Simulation summary

compound; symmetry; functional; result
MnCuAuGa; F-43m; DFT-r2SCAN; "nearest neighbours (Cu–Ga) 2.68 Å; nearest neighbours (Mn–Au) 2.68 Å; nearest neighbours (Mn–Cu) 2.68 Å"
C26H16N2S2; P-1, no. 2; r2SCAN+rVV10; "electron mass (at 6° from [011]) 0.57 m_e; electron mass (at 6° from the normal to the bc plane) 4.4 m_e"
Na6(AsF6)F6; P-1; DFT-r2SCAN; formation energy -2.59 eV per atom
Rb3Cu3As2; R-3m, no. 166; r2SCAN+rVV10; "hole mass (in the ab plane) 1.8 m_e; hole mass (along c) 0.81 m_e"
Ir2ZnGa; P4/mmm, no. 123; DFT-r2SCAN; volume 13.6 Å³ per atom
RbTeS3; P-1, no. 2; r2SCAN+rVV10 shifted to the HSE06 gap; "computed onset above band gap 0.29 eV; onset of direct absorption at 10 per μm 2.88 eV; direct absorption at 589 nm 0.00 per μm; efficiency of an ideal solar cell 0.5 μm thick by direct absorption 14.0 %"
ordered NbTe1.5S0.5; P3m1, no. 156; r2SCAN+rVV10; "field gradient Vzz (S) -1.64 ×10²¹ V/m²; field gradient's asymmetry (S) 0.00; quadrupole coupling size (S) 2.75 MHz; highest NQR line (S) 1.37 MHz"
HfMnRuIr; F-43m, no. 216; DFT-r2SCAN; "sizes of spin moments (with spin-orbit coupling, Mn) 3.89 μB; sizes of spin moments (with spin-orbit coupling, Ru) 0.28 μB; sizes of spin moments (with spin-orbit coupling, Ir) 0.23 μB; net spin moment (with spin-orbit coupling) 4.25 μB per formula unit"
FrY2CuS4; Cmcm, no. 63; DFT-r2SCAN; formation energy -1.86 eV per atom
AuAsSe; P2_1/c, no. 14; r2SCAN+rVV10 shifted to the HSE06 gap; "computed onset above band gap 0.32 eV; onset of direct absorption at 10 per μm 1.54 eV; direct absorption at 589 nm 42 per μm; efficiency of an ideal solar cell 0.5 μm thick by direct absorption 22.1 %"
RhS2O6F2; P-1, no. 2; r2SCAN+rVV10 shifted to the HSE06 gap; "onset of direct absorption at 1 per μm 3.78 eV; computed onset above band gap 0.41 eV; onset of direct absorption at 10 per μm 6.05 eV; direct absorption at 589 nm 0.00 per μm; efficiency of an ideal solar cell 0.5 μm thick by direct absorption 0.7 %"
La6AsTe5; C2/m; r2SCAN+rVV10; "shear modulus 29.4 GPa; Young's modulus 76.0 GPa; Poisson ratio 0.29; density 6.48 g/cm³; hydrostatic bulk modulus 60.8 GPa; universal anisotropy index 3.2"